crystal; symmetry; system; theory; remark; result
InZn2Y2; P4/mbm; Zn(In)⁰, 30-atom supercell, referenced to the pure elements; PBEsol; -; energy of formation 0.79 eV
Ba3NF3; P2_1/m; -; HSE06; -; "theoretical maximum bandgap in the neighbourhood of the Fermi energy 2.302 eV; theoretical energy gap between occupied and unoccupied states 2.302 eV"
Sn2Pb3SeTe4; I4/mmm; (110) face, 12.6 Å thick; optPBE-vdW; -; electron affinity (EA) 3.79 eV
CdSiP2; I-42d; (110) face, 6.0 Å thick; HISS+SOC; -; electron affinity (EA) 4.56 eV
Al2InAs2Sb; P3m1; V(Sb)⁰ (next to 4 In), 48-atom host supercell; HSEsol; -; theoretical energy gap between occupied and unoccupied states 0.000 eV
In3BN4; P6_3mc; -; DSH; -; "theoretical maximum bandgap in the neighbourhood of the Fermi energy 1.200 eV; theoretical energy gap between occupied and unoccupied states 1.200 eV"
InNbO4; C2/m; (001) surface, 13.3 Å film; PBEsol; -; electron affinity (EA) 5.50 eV
FeRb3O3; C2/m; -; r²SCAN+rVV10; -; maximum local spin moment 3.681 μB
LaAuAl6; P4/mmm; -; LDA; -; D(E) averaged from about 0.4 eV below to about 0.4 eV above E_F 0.330 states/eV per atom
Ga2Al5N7; R3m; -; WC; doubtful: it includes the strain energy of another functional's geometry; E_f -1.38 eV per atom
Al5Sb3Se3; Pmm2; -; HSE06; -; theoretical VBM–CBM gap 1.48 eV
ordered Ba0.5Sr0.5Au2; Immm; (100) face, 4.7 Å thick; r²SCAN+SOC; doubtful: it includes the strain energy of another functional's geometry; γ_surf 0.73 J/m^2
ordered YSc0.5Ga0.5N2; C2/m; Sc(Ga)⁰, 32-atom supercell, referenced to the pure elements; HSE06; doubtful: it includes the strain energy of another functional's geometry; energy of formation -4.33 eV
Ir3Ru3V2; P-6m2; Pt(Ir), site fraction 1/9; PBEsol; -; D(E) averaged from about 0.4 eV below to about 0.4 eV above E_F 1.018 states/eV per atom
BiLaCa2O6; R-3; -; PBEsol+D3(BJ); -; theoretical minimum direct energy gap 2.603 eV
Ni3Pd3Co2; Cm; -; N12; -; "D(E) averaged from about 0.4 eV below to about 0.4 eV above E_F 1.331 states/eV per atom; spin polarization P close to the Fermi level -63.11 %; maximum local spin moment 1.759 μB"